r2SCAN+rVV10 gives a-SiN:H (38 at.% Si, 27 at.% N and 35 at.% H, mass density 2.098 g cm⁻³) (remark: a learned potential made the glass) a high-frequency dielectric constant of 4.84 and a static relative permittivity of 7.94.
r2SCAN+rVV10 predicts that a-Al25.6Si12O62.4 (remark: a learned potential made the glass) has a high-frequency dielectric constant of 2.61 and a static relative permittivity of 6.84.